Simulation summary

Within DD-RSH-CAM, Au$_{Ge}$ in orthorhombic GeSe is found to have a d$_{min}$(Au–Se), q = 0 of 2.45 Å, an off-center distance of the Au dopant, charge state 0 of 0.85 Å, a d$_{min}$(Au–Se), q = -1 of 2.48 Å, an off-center distance of the Au dopant, charge state -1 of 0.92 Å, a d$_{min}$(Au–Ge), q = -3 of 2.53 Å and an off-center distance of the Au dopant, charge state -3 of 0.80 Å.